tetragonal AlAsO4 (I41md); PBE; formation energy -1.9 eV/atom [experiment: AlAsO4 (P3121): formation enthalpy = -1431.1 kJ/mol (298.15 K)]
tetragonal Ga2Pd2Ca (I4/mmm); PBE; volume 19 Å³/atom
tetragonal NiLiH (P4/mmm); r²SCAN; volume 8 Å³/atom
hexagonal Mo3Sb4Te2S6 (P-6m2), wavelength: 633, thickness: 10; PBEsol; yellowness b* -3; chroma C* 4; share of sunlight that a flat surface absorbs 38 %; transmittance of daylight through a film 10 nm thick 23 %; width of the hyperbolic range of photon energy 1.15 eV; contrast of the reflectance between polarisations at 633 nm 2 points
hexagonal AlBaGe (P63/mmc); PBEsol with the coupling to phonons; Sommerfeld coefficient γ 7.92 mJ/(mol K²)
orthorhombic Cs3AsO4 (Pnma); r2SCAN+rVV10; density 4.88 g/cm³; energy above competing phases -182 meV/atom; cohesive energy 4.02 eV/atom
tetragonal AlAgSiTe4 (I-4); HSE06; calculated least direct gap 2.33 eV
trigonal Co4Y4La (P-3m1); PBEsol; density 5.81 g/cm³; states at Fermi level 1.19 per eV per atom